Computed values

Crystal & Case & Method & Remark & Free energy difference at 25 °C between the two points that fix the ωB97M-V barrier (upper minus lower) [kJ/mol] \\
\hline
wet-etch reaction in which aqueous HF₂⁻ breaks the Ge-Ge bond of germanium modeled as a Ge(GeH₃)₂F-GeH₃ cluster & explicit solvation by 3 further H2O, 1 mol dm⁻³ etchant, by an associative mechanism & B3LYP-D4/C-PCM & this method missed its lab check; ωB97M-V's barriers for Ge and SiGe are far above those from measured etch rates & 145.2 \\
the aqueous cleavage of the Si-Si bond of Si(SiH3)F2-SiH3 (a cluster model of silicon) by HO2⁻ (keeping its O-O bond) & 3 further explicit waters, etchant at 1 mol/L, associative path & B3LYP-D4/C-PCM & this method missed its lab check; rough, as its top isn't a saddle & 60.9 \\
the aqueous cleavage of the Ga-As bond of Ga(OH)2(H2O)-AsH2 (a cluster model of GaAs) by OH⁻ & 4 further explicit waters, etchant at 1 mol/L, hydrolysis & B3LYP-D4/C-PCM & this method missed its lab check; rough, as its top isn't a saddle; the metal has fewer neighbors than in many solids, so may react far more easily than its film; the metal may hold too few waters; ωB97M-V's barriers on metals are below measured ones & 95.1 \\
the aqueous cleavage of the B-O bond of [BF(OH)2-OH]⁻ by HF & 3 further explicit waters, etchant at 1 mol/L, dissociative path & B3LYP-D4/C-PCM & this method missed its lab check & 35.7 \\
Si-Si bond cleavage in SiH₂F-SiH₃ (a cluster model of silicon) by HF₂⁻ in aqueous solution & explicit solvation by 3 further H2O, 1 mol dm⁻³ etchant, by an associative mechanism & B3LYP-D4/C-PCM & this method missed its lab check & 93.8 \\
the aqueous cleavage of the Si-H bond of Si(GeH3)(SiH3)(OH)-H (a cluster model of SiGe) by water & 3 further explicit waters, in pure water, direct path with no adduct & B3LYP-D4/C-PCM & this method missed its lab check & 115.8 \\
the aqueous oxidation of the Ge-Sn bond of GeF3-SnH3 (a cluster model of GeSn) by peracetic acid & 3 further explicit waters, etchant at 1 mol/L, multistep oxidation & B3LYP-D4/C-PCM & this method missed its lab check & 55.8 \\
attack of H₃PO₄(aq) that breaks the Si–N bond of Si(NH₂)₂F-NHSiH₃ (a cluster representing silicon nitride) & explicit solvation by 6 further H2O, 1 mol dm⁻³ etchant, by an associative mechanism & B3LYP-D4/C-PCM & this method missed its lab check; probably overstates the barrier, as another protonated group would leave first; ωB97M-V's Si-N barriers are far below those from measured etch rates & 34.5 \\